| Compound | Space group | Case | Theory | Remark | Result |
|---|---|---|---|---|---|
| hexagonal LiNi$_{5}$Sn$_{3}$ | P6$_{3}$22, hexagonal | (10$\bar{1}$0) surface plane | r²SCAN | - | molecular CO$_{2}$ adsorption energy (DFT, r2SCAN) -0.68 eV |
| hexagonal Sc$_{2}$Zr$_{3}$ZnSb$_{3}$ | P6$_{3}$/mcm, hexagonal | - | r2SCAN+rVV10 | - | average vacancy-set energy 1.75 eV |
| orthorhombic Pd$_{8}$Au$_{7}$In$_{3}$ | Amm2, orthorhombic | - | r2SCAN+rVV10 | - | atomic volume 16.4 Å3/atom |
| trigonal CuTe (copper monotelluride) | P$\bar{3}$m1, trigonal | - | r²SCAN | - | theoretical energy band gap 0.00 eV |
| triclinic Ni$_{6}$RhZn$_{3}$Ga$_{2}$ | P1, triclinic | (001) surface plane | r²SCAN | on the NiRhZn2 side of (001), C next to Rh, H to Ni and Rh | dissociative chemisorption energy of CH$_{4}$ with fragments on neighbouring sites at the r²SCAN level 0.07 eV |
| orthorhombic HfFeSi$_{2}$ | Pbam, orthorhombic | - | r²SCAN | - | total magnetic moment per atom 0.00 μB/atom |
| Mg4As2Te | P63/mmc | interstitial H | the study of a defect (r2SCAN, against HSE06's band edges) | - | defect formation energy (DFE) with E$_{F}$ at the center of the band gap, under defect-favoring growth conditions 1.85 eV |
| triclinic LiCd$_{2}$Zn$_{2}$AlS$_{6}$ | P1, triclinic | - | HSE | - | theoretical energy band gap 3.42 eV |
| trigonal ZrTi$_{2}$C$_{3}$ | P$\bar{3}$m1, trigonal | isolated Cu impurity | r²SCAN | - | enthalpy of dissolution per Cu atom 1.65 eV; heat of solution of copper at its solubility limit 1.65 eV; volume change per Cu solute atom 10.1 Å3; change in heat of solution ΔH$_{sol}$ on going from the elemental reference to saturation 0.00 eV |
| orthorhombic Y$_{2}$TiO$_{5}$ | - | - | r²SCAN | - | total (electronic + ionic) dielectric constant 14.8 |
| rhombohedral Ca$_{2}$AlTaO$_{6}$ | R$\bar{3}$, rhombohedral | - | r²SCAN | - | calculated density 5.74 g/cm^3; energy above the convex hull of competing phases 10 meV atom⁻¹; E$_{coh}$ per atom 6.63 eV per atom |
| monoclinic NiTi$_{2}$Te$_{4}$ | C2/m, monoclinic | (001) surface plane, slab: large | RPBE | - | hydrogen adsorption energy calculated with the RPBE functional 0.75 eV; ΔE$_{ads}$(CO) at the RPBE level -0.24 eV; RPBE adsorption energy of H relative to that of CO 0.98 eV |
| MnAs2O6 | P-31m | - | r2SCAN+U | - | atomic volume 10.5 Å3/atom |
| vacancy-ordered double perovskite K2TiCl6 | Fm-3m | - | r2SCAN+rVV10 | - | theoretical energy band gap 2.34 eV |
| cubic Mg$_{6}$ZrO$_{8}$ | Fm$\bar{3}$m, cubic | - | HSE | - | theoretical minimum vertical gap between the valence and conduction bands 6.27 eV |
| cubic TaNiSi | F$\bar{4}$3m, cubic | - | r²SCAN | - | ΔE$_{f}$ -0.36 eV per atom |
| tetragonal HfRuIrIn | P4$_{2}$/mmc, tetragonal | - | r²SCAN | - | atomic volume 16.7 Å3/atom |
| Zn6PtO8 | C2/m | - | HSE | - | atomic volume 12.0 Å3/atom |
| CaScS2 | R-3m | - | GGA-PBEsol | - | atomic volume 19.2 Å3/atom |
| monoclinic LiZnAlS$_{3}$ | P2$_{1}$, monoclinic | - | r²SCAN | - | interband spacing to the next-higher band at the electron band edge 0.54 eV; smallest separation ΔE$_{min}$ to the next band for near-edge hole states 0.00 eV; hole effective mass in the lightest direction 1.07 mₑ; effective hole mass m$_{h}$* along the direction of largest mass 2.63 mₑ; magnitude of the exchange splitting of the valence band edge 0.00 eV; VB1–VB2 splitting at the VBM 0.05 eV |
| LiClF4 | I-4 | - | r²SCAN | - | atomic volume 14.4 Å3/atom |
| monoclinic La$_{6}$Nd$_{2}$O$_{10}$NF | P2/m, monoclinic | - | r²SCAN | - | atomic volume 16.4 Å3/atom |
| tetragonal PaOs$_{2}$Si$_{2}$ | I4/mmm, tetragonal | - | r²SCAN | - | atomic volume 16.6 Å3/atom |
| tetragonal BiCuOTe (bismuth copper oxytelluride) | P4/nmm, tetragonal | - | HSE | - | ΔE$_{f}$ -0.58 eV per atom |